Computed values

Task: estimate the r2SCAN + T-matrix and Boltzmann transport result for a nickel interstitial defect (Ni_i) in zinc-blende indium(III) phosphide (q = +1, 1 unpaired spin, defect density 1e20 cm⁻³, without phonon-carrier scattering) (remark: this method missed its lab check on dopants that give free carriers; the defect's scattering is probably a little low; leaves out scattering by the defect's spin or reorientation).
Answer: phonon thermal conductivity at 200 K 35.5 W/(m·K), phonon thermal conductivity at 400 K 20.1 W/(m·K) and phonon thermal conductivity at 600 K 14.1 W/(m·K)

Q: What does PBEsol (partly with r2SCAN force constants) + T-matrix and Boltzmann transport give for substitutional titanium on the carbon site (Ti_C) in 4H-silicon carbide (P6_3mc) (4H, Ti on the C(h) site, off-center (interstitial–vacancy-like), q = +1, 1 unpaired electron, 1×10²⁰ cm⁻³, no free-carrier scattering, direction-averaged) (remark: the same calculation in r2SCAN missed its lab check on dopants that give free carriers; the defect's scattering is probably a little low; leaves out scattering by the defect's spin or reorientation; from a small supercell, whose images affect the defect strongly)?
A: The phonon thermal conductivity at 200 K is 244 W/(m·K), the phonon thermal conductivity at 400 K is 108 W/(m·K) and the phonon thermal conductivity at 600 K is 75.7 W/(m·K).

Q: What does HSE06 (partly with r2SCAN force constants) + T-matrix and Boltzmann transport give for substitutional fluorine on the phosphorus site (F_P) in zinc-blende boron phosphide (F-43m) (1×10²⁰ defects per cm³ in the -1 charge state, 1 unpaired spin each, F displaced from the lattice site, without phonon-carrier scattering) (remark: the same calculation in r2SCAN missed its lab check on dopants that give free carriers; leaves out scattering by the defect's spin or reorientation; from a small supercell, whose images affect the defect strongly)?
A: The phonon thermal conductivity at 200 K is 259 W/(m·K), the phonon thermal conductivity at 400 K is 125 W/(m·K) and the phonon thermal conductivity at 600 K is 91.2 W/(m·K).

Q: What does PBEsol (partly with r2SCAN force constants) + T-matrix and Boltzmann transport give for the O vacancy in monoclinic zirconium oxide (P2_1/c) (fourfold-coordinated O site, neutral, defect concentration 1×10²⁰ cm⁻³, directionally averaged) (remark: the same calculation in r2SCAN missed its lab check; the host's anharmonic force constants fit less well than usual; a lower structure may have been missed; this charge state may not be the stable one)?
A: The phonon thermal conductivity at 200 K is 16.3 W/(m·K), the phonon thermal conductivity at 400 K is 7.66 W/(m·K) and the phonon thermal conductivity at 600 K is 5.28 W/(m·K).

Task: estimate the r2SCAN + T-matrix and Boltzmann transport result for Re on Mg's site in MgO (Fm-3m) (charge +2, 3 unpaired electrons, no free-carrier scattering, 1e20 defects/cm³) (remark: this method missed its lab check on dopants that give free carriers; the defect's scattering is probably a little low; leaves out scattering by the defect's spin or reorientation).
Answer: phonon thermal conductivity at 200 K 48.1 W/(m·K), phonon thermal conductivity at 400 K 28.3 W/(m·K) and phonon thermal conductivity at 600 K 19.4 W/(m·K)

Task: estimate the PBEsol (partly with r2SCAN force constants) + T-matrix and Boltzmann transport result for substitutional iron on the tin site (Fe_Sn) in rutile stannic oxide (P4_2/mnm) (1 × 10^20 defects per cm^3, each with charge -1 and 5 unpaired electrons, no scattering by free carriers, mean over crystal directions) (remark: the same calculation in r2SCAN missed its lab check on dopants that give free carriers; the defect's scattering is probably a little low; leaves out scattering by the defect's spin or reorientation).
Answer: phonon thermal conductivity at 200 K 56.7 W/(m·K), phonon thermal conductivity at 400 K 25.4 W/(m·K) and phonon thermal conductivity at 600 K 16.2 W/(m·K)

Q: What does PBEsol (partly with r2SCAN force constants) + T-matrix and Boltzmann transport give for a phosphorus interstitial defect (P_i) in wurtzite gallium(III) nitride (charge q = 0, spin moment 1 μ_B, n_def = 1×10²⁰ cm⁻³, orientationally averaged) (remark: the same calculation in r2SCAN missed its lab check; leaves out scattering by the defect's spin or reorientation; from a small supercell, whose images affect the defect strongly)?
A: The phonon thermal conductivity at 200 K is 133 W/(m·K), the phonon thermal conductivity at 400 K is 74.4 W/(m·K) and the phonon thermal conductivity at 600 K is 54.2 W/(m·K).

Task: estimate the HSE06 (partly with r2SCAN force constants) + T-matrix and Boltzmann transport result for a chlorine interstitial defect (Cl_i) in c-boron arsenide (1E20 defects/cc, defect charge +1, free-carrier scattering off) (remark: the same calculation in r2SCAN missed its lab check on dopants that give free carriers; from a small supercell, whose images affect the defect strongly; rough, as an atom is too loosely held to be harmonic).
Answer: phonon thermal conductivity at 200 K 209 W/(m·K), phonon thermal conductivity at 400 K 133 W/(m·K) and phonon thermal conductivity at 600 K 107 W/(m·K)

Task: estimate the r2SCAN + T-matrix and Boltzmann transport result for a silicon interstitial defect (Si_i) in AlSb (aluminum antimonide) (F-43m) (1E20 defects/cc, defect charge +2, free-carrier scattering off) (remark: this method missed its lab check on dopants that give free carriers; the defect's scattering is probably a little low).
Answer: phonon thermal conductivity at 200 K 36.6 W/(m·K), phonon thermal conductivity at 400 K 20.7 W/(m·K) and phonon thermal conductivity at 600 K 14.8 W/(m·K)

Task: estimate the r2SCAN + T-matrix and Boltzmann transport result for substitutional silver on the indium site (Ag_In) in ZnInGaO4 (indium gallium zinc oxide) (R3m) (direction-averaged, ordered cell, neutral charge state with 2 unpaired electrons, n_def = 1×10^20 cm^-3) (remark: this method missed its lab check; leaves out scattering by the defect's spin or reorientation; the change in the bonds probably reaches beyond the atoms calculated; the real, disordered material conducts heat much less well).
Answer: phonon thermal conductivity at 200 K 39.0 W/(m·K), phonon thermal conductivity at 400 K 16.2 W/(m·K) and phonon thermal conductivity at 600 K 10.1 W/(m·K)

Q: What does PBEsol (partly with r2SCAN force constants) + T-matrix and Boltzmann transport give for a zinc interstitial defect (Zn_i) in monoclinic gallia (defects of charge +2 at 1×10²⁰ cm⁻³, no scattering by free electrons or holes, mean over crystal directions) (remark: the same calculation in r2SCAN missed its lab check on dopants that give free carriers; the defect's scattering is probably a little low)?
A: The phonon thermal conductivity at 200 K is 17.8 W/(m·K), the phonon thermal conductivity at 400 K is 9.52 W/(m·K) and the phonon thermal conductivity at 600 K is 6.65 W/(m·K).

Q: What does HSE06 (partly with r2SCAN force constants) + T-matrix and Boltzmann transport give for a carbon interstitial defect (C_i) in sapphire (aluminium oxide) (defects of charge -2 at 1×10²⁰ cm⁻³, no scattering by free electrons or holes, mean over crystal directions) (remark: the same calculation in r2SCAN missed its lab check on dopants that give free carriers; the defect's scattering is probably a little low)?
A: The phonon thermal conductivity at 200 K is 41.3 W/(m·K), the phonon thermal conductivity at 400 K is 19.9 W/(m·K) and the phonon thermal conductivity at 600 K is 13.8 W/(m·K).

Q: What does r2SCAN + T-matrix and Boltzmann transport give for a chromium interstitial defect (Cr_i) in zinc-blende gallium(III) arsenide (F-43m) (defect charge +1, spin moment 5 μ_B, concentration 1·10²⁰ cm⁻³, neglecting scattering by free electrons and holes) (remark: this method missed its lab check on dopants that give free carriers; the defect's scattering is probably a little low; leaves out scattering by the defect's spin or reorientation)?
A: The phonon thermal conductivity at 200 K is 34.8 W/(m·K), the phonon thermal conductivity at 400 K is 19.7 W/(m·K) and the phonon thermal conductivity at 600 K is 13.8 W/(m·K).